Relaxed structures from a DFT study of Zn on Si's site next to interstitial C in Si (Fd-3m)

They can include metastable forms and reference structures, such as a clean host or a free molecule. Learned potentials proposed many of the starting structures, and made any amorphous part.

A periodic cell (CSi215Zn), relaxed in HSE06:
217
Lattice="16.3327 0 0 0 0 16.3327 0 -16.3327 0" pbc="T T T"
Si 0.679 -15.655 0.675
Si 6.125 -15.65 0.684
Si 11.58 -15.655 0.671
Si 3.392 -12.93 0.67
Si 8.851 -12.929 0.677
Si 14.295 -12.937 0.667
Si 0.674 -10.226 0.662
Si 6.125 -10.209 0.679
Si 11.569 -10.21 0.678
Si 3.398 -7.491 0.685
Si 8.847 -7.488 0.682
Si 14.29 -7.495 0.689
Si 0.68 -4.767 0.683
Si 6.118 -4.769 0.691
Si 11.574 -4.769 0.689
Si 3.4 -2.044 0.683
Si 8.838 -2.048 0.709
Si 14.293 -2.045 0.68
Si 4.755 -14.288 2.033
Si 10.219 -14.289 2.029
Si 15.654 -14.291 2.038
Si 2.039 -11.568 2.035
Si 7.488 -11.568 2.037
Si 12.937 -11.569 2.031
Si 4.766 -8.847 2.041
Si 10.21 -8.847 2.041
Si 15.657 -8.847 2.041
Si 2.039 -6.126 2.047
Si 7.488 -6.125 2.045
Si 4.755 -3.405 2.049
Si 15.654 -3.403 2.045
Si 2.039 -0.681 2.041
Si 7.473 -0.681 2.041
Si 12.935 -0.681 2.041
Si 12.937 -6.125 2.052
Si 10.219 -3.405 2.054
Si 3.4 -15.65 3.399
Si 8.839 -15.646 3.373
Si 14.293 -15.649 3.403
Si 0.68 -12.927 3.399
Si 6.118 -12.925 3.392
Si 11.574 -12.925 3.393
Si 3.398 -10.203 3.397
Si 8.847 -10.206 3.4
Si 14.29 -10.199 3.394
Si 0.674 -7.468 3.42
Si 6.125 -7.485 3.404
Si 11.569 -7.484 3.405
Si 3.392 -4.764 3.413
Si 8.851 -4.764 3.406
Si 14.295 -4.757 3.416
Si 0.679 -2.039 3.407
Si 6.125 -2.044 3.399
Si 11.58 -2.039 3.411
Si 7.493 -14.282 4.741
Si 15.65 -11.555 4.749
Si 4.78 -0.671 4.748
Si 10.176 -0.681 4.729
Si 2.043 -14.286 4.763
Si 12.928 -14.287 4.758
Si 4.761 -11.562 4.756
Si 10.215 -11.563 4.757
Si 2.04 -8.841 4.762
Si 7.488 -8.843 4.763
Si 12.937 -8.836 4.763
Si 4.761 -6.124 4.764
Si 10.214 -6.121 4.768
Si 15.661 -6.084 4.804
Si 2.035 -3.396 4.776
Si 7.484 -3.405 4.76
Si 12.947 -3.391 4.786
Si 15.653 -0.676 4.769
Si 0.686 -15.651 6.126
Si 6.148 -15.646 6.105
Si 11.511 -15.639 6.074
Si 3.41 -12.926 6.12
Si 8.84 -12.916 6.11
Si 14.293 -12.912 6.106
Si 0.68 -10.205 6.121
Si 6.118 -10.198 6.12
Si 11.574 -10.199 6.12
Si 3.392 -7.476 6.124
Si 8.851 -7.482 6.124
Si 14.295 -7.473 6.132
Si 6.127 -4.767 6.121
Si 11.575 -4.758 6.13
Si 3.436 -2.045 6.097
Si 8.844 -2.043 6.117
Si 0.664 -4.688 6.2
Si 14.299 -2.017 6.157
Si 12.844 -0.668 7.424
Si 2.135 -0.636 7.442
Si 4.812 -14.267 7.461
Si 10.188 -14.279 7.473
Si 15.65 -14.268 7.463
Si 2.043 -11.569 7.481
Si 12.928 -11.563 7.481
Si 7.493 -11.547 7.476
Si 4.755 -8.839 7.483
Si 10.22 -8.834 7.484
Si 15.654 -8.843 7.486
Si 2.035 -6.112 7.492
Si 7.484 -6.128 7.483
Si 12.947 -6.102 7.497
Si 4.775 -3.404 7.484
Si 10.201 -3.404 7.484
Si 7.491 -0.679 7.479
Si 15.682 -3.266 7.623
Si 14.074 -15.486 8.681
Si 3.476 -15.626 8.82
Si 8.843 -15.648 8.842
Si 0.686 -12.931 8.846
Si 6.148 -12.911 8.841
Si 11.511 -12.879 8.834
Si 3.4 -10.205 8.844
Si 8.839 -10.179 8.84
Si 14.293 -10.208 8.844
Si 0.679 -7.481 8.849
Si 6.125 -7.489 8.844
Si 11.58 -7.477 8.849
Si 3.436 -4.79 8.844
Si 8.844 -4.771 8.845
Si 6.138 -2.044 8.844
Si 11.552 -2.041 8.847
Si 14.299 -4.732 8.871
Si 0.907 -1.924 8.963
Si 7.491 -14.284 10.207
Si 2.135 -14.248 10.163
Si 12.845 -14.229 10.195
Si 4.78 -11.554 10.198
Si 15.653 -11.574 10.203
Si 10.176 -11.535 10.208
Si 2.039 -8.847 10.208
Si 7.473 -8.847 10.208
Si 12.935 -8.847 10.208
Si 10.176 -6.159 10.207
Si 4.78 -6.14 10.217
Si 15.653 -6.119 10.212
Si 12.844 -3.465 10.22
Si 7.491 -3.41 10.209
C 0.439 -0.68 10.207
Si 4.788 -0.681 10.208
Si 10.196 -0.681 10.208
Zn 14.895 -0.682 10.209
Si 2.134 -3.446 10.252
Si 0.907 -15.769 11.451
Si 14.299 -12.962 11.544
Si 11.552 -15.653 11.568
Si 6.137 -15.649 11.571
Si 3.436 -12.903 11.572
Si 8.844 -12.922 11.57
Si 0.679 -10.213 11.566
Si 6.125 -10.204 11.571
Si 11.58 -10.217 11.566
Si 3.4 -7.489 11.571
Si 8.838 -7.515 11.575
Si 14.293 -7.486 11.572
Si 0.685 -4.762 11.57
Si 6.147 -4.783 11.574
Si 11.51 -4.815 11.582
Si 3.476 -2.068 11.595
Si 8.843 -2.046 11.573
Si 14.072 -2.209 11.736
Si 15.682 -14.428 12.793
Si 4.775 -14.29 12.931
Si 10.201 -14.289 12.932
Si 2.035 -11.582 12.923
Si 7.484 -11.566 12.932
Si 12.947 -11.592 12.918
Si 4.755 -8.855 12.932
Si 10.219 -8.86 12.932
Si 15.654 -8.851 12.93
Si 2.042 -6.125 12.934
Si 7.493 -6.147 12.939
Si 12.928 -6.131 12.934
Si 10.188 -3.415 12.942
Si 7.491 -0.682 12.937
Si 4.812 -3.427 12.954
Si 15.649 -3.426 12.953
Si 2.134 -0.725 12.973
Si 12.844 -0.693 12.992
Si 0.664 -13.006 14.215
Si 8.844 -15.65 14.299
Si 14.299 -15.677 14.259
Si 3.436 -15.649 14.317
Si 6.127 -12.927 14.294
Si 11.575 -12.936 14.285
Si 3.392 -10.218 14.291
Si 8.851 -10.212 14.292
Si 14.295 -10.221 14.284
Si 0.68 -7.489 14.294
Si 6.118 -7.496 14.296
Si 11.574 -7.495 14.296
Si 3.41 -4.768 14.295
Si 8.84 -4.778 14.305
Si 14.293 -4.782 14.309
Si 11.51 -2.055 14.342
Si 0.685 -2.042 14.289
Si 6.147 -2.047 14.31
Si 2.035 -14.297 15.639
Si 12.947 -14.303 15.629
Si 10.214 -11.573 15.648
Si 15.661 -11.61 15.611
Si 15.653 -0.685 15.647
Si 7.484 -14.289 15.655
Si 4.761 -11.57 15.651
Si 2.039 -8.853 15.653
Si 7.488 -8.851 15.653
Si 12.937 -8.858 15.652
Si 4.761 -6.132 15.659
Si 10.215 -6.131 15.658
Si 15.65 -6.139 15.666
Si 2.042 -3.407 15.652
Si 7.493 -3.412 15.674
Si 12.928 -3.407 15.658
Si 4.78 -0.69 15.667
Si 10.176 -0.68 15.686

A periodic cell (CSi215Zn, charge -1, net moment 1 μB), relaxed in HSE06:
217
Lattice="16.3327 0 0 0 0 16.3327 0 -16.3327 0" pbc="T T T"
Si 14.032 -1.783 0.333
Si 11.577 -15.66 0.447
Si 0.7 -15.665 0.693
Si 6.128 -15.653 0.681
Si 8.883 -12.966 0.677
Si 3.406 -12.927 0.681
Si 14.283 -12.95 0.678
Si 0.678 -10.203 0.685
Si 6.12 -10.203 0.685
Si 11.569 -10.212 0.681
Si 8.843 -7.49 0.681
Si 14.287 -7.464 0.688
Si 3.35 -7.433 0.7
Si 6.12 -4.761 0.685
Si 11.582 -4.783 0.693
Si 0.504 -4.588 0.725
Si 3.38 -2.038 0.688
Si 8.866 -2.034 0.678
C 12.802 -0.553 0.95
Si 10.284 -14.368 1.999
Si 4.779 -14.279 2.043
Si 15.65 -14.321 2.043
Si 2.04 -11.57 2.043
Si 7.502 -11.585 2.028
Si 12.935 -11.577 2.038
Si 10.196 -8.862 2.043
Si 4.74 -8.824 2.033
Si 15.65 -8.834 2.042
Si 7.486 -6.123 2.043
Si 1.94 -6.023 2.008
Si 4.751 -3.401 2.042
Si 10.238 -3.401 2.043
Si 7.494 -0.686 2.038
Si 12.925 -6.134 2.086
Zn 15.372 -3.123 2.101
Si 2.051 -0.676 2.086
Si 13.381 -1.132 2.556
Si 8.888 -15.678 3.386
Si 3.423 -15.636 3.4
Si 11.595 -12.972 3.386
Si 0.68 -12.943 3.4
Si 6.146 -12.931 3.398
Si 3.402 -10.203 3.4
Si 8.848 -10.229 3.398
Si 14.294 -10.209 3.398
Si 0.668 -7.453 3.397
Si 6.119 -7.486 3.4
Si 11.553 -7.506 3.4
Si 3.37 -4.752 3.397
Si 8.859 -4.763 3.4
Si 14.255 -4.752 3.428
Si 0.669 -2.005 3.427
Si 6.125 -2.045 3.398
Si 14.456 -15.665 3.579
Si 11.582 -2.207 3.579
Si 7.515 -14.307 4.745
Si 10.223 -11.598 4.745
Si 2.035 -8.83 4.747
Si 4.747 -6.119 4.747
Si 2.053 -14.291 4.773
Si 12.946 -14.316 4.784
Si 4.775 -11.566 4.754
Si 15.655 -11.572 4.758
Si 7.483 -8.858 4.754
Si 12.93 -8.852 4.762
Si 10.208 -6.136 4.773
Si 15.62 -6.114 4.759
Si 2.03 -3.37 4.759
Si 7.489 -3.406 4.758
Si 4.769 -0.68 4.762
Si 10.232 -0.697 4.784
Si 12.925 -3.55 4.917
Si 15.799 -0.676 4.917
Si 6.141 -15.656 6.111
Si 11.583 -15.666 6.147
Si 3.413 -12.922 6.117
Si 8.856 -12.939 6.117
Si 14.304 -12.933 6.132
Si 0.684 -10.202 6.113
Si 6.125 -10.208 6.123
Si 11.573 -10.225 6.111
Si 3.4 -7.483 6.119
Si 8.838 -7.497 6.117
Si 14.295 -7.493 6.126
Si 0.678 -4.761 6.108
Si 6.119 -4.768 6.113
Si 8.85 -2.055 6.132
Si 14.31 -2.061 6.148
Si 3.409 -2.045 6.126
Si 0.749 -15.611 6.232
Si 11.528 -4.833 6.232
Si 4.778 -14.29 7.471
Si 10.211 -14.295 7.487
Si 15.666 -14.265 7.524
Si 2.049 -11.559 7.477
Si 7.49 -11.573 7.476
Si 12.935 -11.573 7.483
Si 10.207 -8.861 7.471
Si 15.652 -8.85 7.481
Si 4.761 -8.844 7.482
Si 12.933 -6.174 7.529
Si 2.036 -6.119 7.476
Si 7.476 -6.132 7.477
Si 4.767 -3.403 7.481
Si 10.181 -3.417 7.524
Si 15.667 -3.418 7.504
Si 2.09 -0.683 7.529
Si 7.49 -0.685 7.483
Si 12.946 -0.697 7.5
Si 8.847 -15.655 8.844
Si 6.126 -12.928 8.839
Si 11.571 -12.93 8.844
Si 3.403 -10.202 8.847
Si 8.844 -10.21 8.839
Si 14.294 -10.207 8.84
Si 0.682 -7.486 8.841
Si 6.119 -7.486 8.847
Si 3.403 -4.765 8.841
Si 6.124 -2.045 8.84
Si 14.298 -15.65 8.854
Si 3.437 -15.644 8.86
Si 0.693 -12.901 8.862
Si 11.56 -7.52 8.86
Si 8.817 -4.776 8.862
Si 14.296 -4.779 8.857
Si 0.696 -2.046 8.857
Si 11.567 -2.049 8.854
Si 2.06 -14.279 10.2
Si 7.482 -14.291 10.2
Si 12.932 -14.288 10.205
Si 4.765 -11.567 10.204
Si 10.207 -11.566 10.2
Si 15.661 -11.542 10.208
Si 12.931 -8.86 10.208
Si 2.041 -8.841 10.209
Si 7.483 -8.849 10.204
Si 4.758 -6.124 10.209
Si 10.195 -6.144 10.2
Si 15.657 -6.134 10.215
Si 2.051 -3.408 10.215
Si 7.459 -3.411 10.208
Si 12.93 -3.413 10.207
Si 4.776 -0.681 10.208
Si 10.204 -0.683 10.205
Si 15.663 -0.681 10.206
Si 0.698 -15.643 11.55
Si 14.294 -12.905 11.545
Si 11.559 -4.781 11.55
Si 8.821 -2.044 11.545
Si 6.115 -15.646 11.561
Si 11.566 -15.649 11.562
Si 3.406 -12.92 11.576
Si 8.84 -12.924 11.555
Si 0.68 -10.192 11.581
Si 6.122 -10.205 11.568
Si 11.563 -10.199 11.561
Si 3.396 -7.48 11.573
Si 8.837 -7.489 11.576
Si 14.29 -7.499 11.567
Si 0.686 -4.769 11.572
Si 6.109 -4.763 11.581
Si 3.416 -2.041 11.567
Si 14.294 -2.044 11.558
Si 4.764 -14.286 12.934
Si 10.2 -14.283 12.911
Si 15.671 -14.257 12.88
Si 2.044 -11.557 12.936
Si 7.484 -11.567 12.927
Si 12.936 -11.54 12.904
Si 4.759 -8.843 12.93
Si 10.203 -8.847 12.934
Si 15.653 -8.84 12.946
Si 2.04 -6.123 12.945
Si 7.474 -6.127 12.936
Si 12.921 -6.139 12.913
Si 4.756 -3.403 12.946
Si 10.173 -3.422 12.88
Si 15.652 -3.403 12.92
Si 2.055 -0.672 12.913
Si 7.457 -0.686 12.904
Si 12.931 -0.682 12.912
Si 8.797 -15.64 14.236
Si 14.311 -15.608 14.218
Si 11.557 -12.881 14.236
Si 11.525 -2.062 14.218
Si 3.406 -15.652 14.295
Si 0.683 -12.926 14.29
Si 6.123 -12.922 14.295
Si 3.398 -10.193 14.3
Si 8.838 -10.206 14.295
Si 14.29 -10.207 14.301
Si 0.666 -7.47 14.309
Si 6.109 -7.482 14.3
Si 11.569 -7.489 14.295
Si 8.843 -4.767 14.29
Si 14.297 -4.791 14.262
Si 3.386 -4.75 14.309
Si 0.708 -2.048 14.261
Si 6.124 -2.041 14.301
Si 12.942 -14.224 15.545
Si 10.141 -0.693 15.545
Si 7.483 -14.291 15.647
Si 10.208 -11.567 15.647
Si 12.862 -3.459 15.554
Si 15.709 -0.612 15.554
Si 2.042 -14.291 15.655
Si 4.76 -11.56 15.653
Si 15.653 -11.576 15.661
Si 2.034 -8.831 15.66
Si 7.476 -8.843 15.653
Si 12.935 -8.84 15.664
Si 4.747 -6.117 15.66
Si 10.207 -6.125 15.655
Si 15.663 -6.09 15.675
Si 2.007 -3.414 15.675
Si 7.493 -3.404 15.661
Si 4.757 -0.685 15.664

A periodic cell (CSi215Zn, charge -2), relaxed in HSE06:
217
Lattice="16.3327 0 0 0 0 16.3327 0 -16.3327 0" pbc="T T T"
Si 0.678 -15.656 0.669
Si 6.137 -15.651 0.695
Si 11.575 -15.655 0.671
Si 3.39 -12.931 0.669
Si 8.852 -12.929 0.676
Si 14.294 -12.941 0.661
Si 0.672 -10.225 0.657
Si 6.122 -10.209 0.677
Si 11.571 -10.21 0.675
Si 3.394 -7.488 0.682
Si 8.847 -7.486 0.68
Si 14.293 -7.489 0.683
Si 0.679 -4.761 0.678
Si 6.114 -4.767 0.688
Si 11.579 -4.764 0.685
Si 3.399 -2.043 0.68
Si 8.833 -2.047 0.71
Si 14.292 -2.04 0.676
Si 4.754 -14.29 2.035
Si 10.217 -14.289 2.032
Si 15.653 -14.293 2.035
Si 2.038 -11.566 2.032
Si 7.486 -11.569 2.037
Si 12.939 -11.569 2.028
Si 4.763 -8.845 2.039
Si 10.211 -8.846 2.04
Si 15.658 -8.842 2.036
Si 2.037 -6.12 2.045
Si 7.487 -6.123 2.043
Si 4.753 -3.403 2.049
Si 10.22 -3.403 2.049
Si 15.654 -3.398 2.045
Si 2.037 -0.68 2.041
Si 7.48 -0.68 2.049
Si 12.933 -0.68 2.04
Si 12.94 -6.121 2.052
Si 14.292 -15.651 3.404
Si 3.399 -15.65 3.403
Si 8.838 -15.646 3.381
Si 0.679 -12.925 3.396
Si 6.116 -12.926 3.394
Si 11.576 -12.926 3.394
Si 3.395 -10.202 3.397
Si 8.847 -10.206 3.4
Si 14.292 -10.194 3.389
Si 0.673 -7.462 3.419
Si 6.122 -7.483 3.403
Si 11.571 -7.481 3.404
Si 3.389 -4.76 3.415
Si 8.852 -4.762 3.404
Si 14.295 -4.751 3.42
Si 0.678 -2.036 3.413
Si 6.127 -2.041 3.396
Si 11.577 -2.038 3.411
Si 7.488 -14.283 4.748
Si 15.647 -11.551 4.746
Si 4.784 -0.676 4.747
Si 10.177 -0.677 4.733
Si 2.035 -14.286 4.765
Si 12.928 -14.287 4.761
Si 4.757 -11.564 4.758
Si 10.216 -11.563 4.758
Si 2.038 -8.838 4.76
Si 7.486 -8.843 4.763
Si 12.939 -8.833 4.763
Si 4.759 -6.122 4.765
Si 10.215 -6.118 4.768
Si 15.667 -6.076 4.812
Si 2.037 -3.392 4.784
Si 7.485 -3.403 4.759
Si 12.947 -3.382 4.79
Si 15.649 -0.675 4.778
Si 0.683 -15.647 6.131
Si 6.137 -15.645 6.112
Si 11.517 -15.647 6.079
Si 3.405 -12.929 6.124
Si 8.841 -12.919 6.113
Si 14.299 -12.912 6.107
Si 0.679 -10.201 6.119
Si 6.116 -10.2 6.12
Si 11.576 -10.2 6.121
Si 3.39 -7.475 6.125
Si 8.852 -7.481 6.124
Si 14.294 -7.467 6.135
Si 6.127 -4.763 6.122
Si 11.575 -4.753 6.133
Si 3.44 -2.035 6.1
Si 8.842 -2.041 6.119
Si 0.663 -4.676 6.215
Si 14.295 -2.016 6.171
Si 2.101 -0.663 7.439
Si 12.854 -0.646 7.438
Si 4.788 -14.283 7.477
Si 10.194 -14.28 7.475
Si 15.643 -14.269 7.463
Si 2.035 -11.57 7.48
Si 7.488 -11.554 7.477
Si 12.928 -11.567 7.482
Si 4.754 -8.84 7.484
Si 10.217 -8.838 7.483
Si 15.653 -8.841 7.487
Si 2.042 -6.109 7.495
Si 7.485 -6.127 7.483
Si 12.944 -6.097 7.504
Si 4.773 -3.407 7.485
Si 10.203 -3.396 7.489
Si 7.484 -0.68 7.481
Si 15.692 -3.248 7.642
Si 14.122 -15.519 8.713
Si 3.429 -15.634 8.829
Si 8.842 -15.648 8.843
Si 0.683 -12.936 8.842
Si 6.137 -12.918 8.839
Si 11.517 -12.884 8.842
Si 3.399 -10.208 8.844
Si 8.838 -10.186 8.84
Si 14.292 -10.209 8.845
Si 6.137 -7.501 8.846
Si 11.575 -7.477 8.849
Si 8.843 -4.768 8.846
Si 6.125 -2.039 8.848
Si 11.561 -2.036 8.85
Si 0.678 -7.475 8.851
Si 3.458 -4.811 8.853
Si 14.292 -4.718 8.873
Si 0.91 -1.911 9.003
Si 7.484 -14.287 10.207
Si 2.101 -14.245 10.19
Si 12.854 -14.244 10.173
Si 4.784 -11.553 10.203
Si 15.649 -11.583 10.202
Si 10.177 -11.538 10.204
Si 7.48 -8.854 10.207
Si 2.037 -8.847 10.207
Si 12.933 -8.846 10.207
Si 4.798 -6.156 10.214
Si 10.169 -6.162 10.21
Si 15.65 -6.11 10.211
Si 2.126 -3.458 10.215
Si 12.838 -3.459 10.237
Si 7.485 -3.407 10.208
Si 4.763 -0.682 10.209
Si 10.198 -0.681 10.208
Zn 14.998 -0.684 10.211
C 0.595 -0.848 10.375
Si 0.91 -15.809 11.438
Si 14.295 -12.977 11.543
Si 6.125 -15.654 11.567
Si 11.561 -15.655 11.563
Si 3.44 -12.906 11.562
Si 8.842 -12.924 11.568
Si 0.678 -10.219 11.563
Si 6.127 -10.202 11.568
Si 11.577 -10.217 11.565
Si 3.399 -7.486 11.57
Si 8.833 -7.515 11.574
Si 14.292 -7.482 11.567
Si 6.141 -4.778 11.577
Si 11.508 -4.818 11.572
Si 0.685 -4.745 11.557
Si 3.427 -2.057 11.584
Si 8.843 -2.046 11.573
Si 14.078 -2.173 11.7
Si 15.692 -14.447 12.775
Si 4.773 -14.29 12.934
Si 10.203 -14.295 12.924
Si 2.037 -11.59 12.919
Si 7.485 -11.565 12.931
Si 12.947 -11.596 12.909
Si 4.753 -8.854 12.93
Si 10.22 -8.855 12.93
Si 15.654 -8.851 12.925
Si 2.033 -6.114 12.924
Si 7.489 -6.142 12.938
Si 12.93 -6.122 12.931
Si 4.792 -3.406 12.933
Si 10.193 -3.414 12.941
Si 15.646 -3.395 12.922
Si 7.484 -0.681 12.934
Si 2.126 -0.688 12.985
Si 12.838 -0.71 12.986
Si 14.292 -15.678 14.245
Si 0.663 -13.021 14.203
Si 3.458 -15.659 14.338
Si 8.843 -15.652 14.295
Si 6.127 -12.928 14.29
Si 11.575 -12.938 14.28
Si 3.389 -10.22 14.287
Si 8.852 -10.209 14.289
Si 14.295 -10.226 14.278
Si 0.679 -7.484 14.288
Si 6.114 -7.493 14.294
Si 11.579 -7.491 14.291
Si 3.406 -4.759 14.286
Si 8.841 -4.776 14.303
Si 14.308 -4.762 14.289
Si 0.685 -2.03 14.272
Si 6.141 -2.05 14.305
Si 11.508 -2.045 14.345
Si 2.042 -14.301 15.636
Si 12.944 -14.31 15.624
Si 4.759 -11.571 15.649
Si 10.215 -11.574 15.645
Si 15.667 -11.617 15.603
Si 2.037 -8.85 15.647
Si 12.94 -8.857 15.648
Si 2.033 -3.397 15.641
Si 12.93 -3.404 15.649
Si 15.65 -0.684 15.637
Si 7.485 -14.289 15.654
Si 7.487 -8.849 15.65
Si 4.755 -6.126 15.653
Si 10.218 -6.129 15.657
Si 15.646 -6.129 15.656
Si 7.489 -3.411 15.669
Si 4.798 -0.687 15.683
Si 10.169 -0.683 15.689
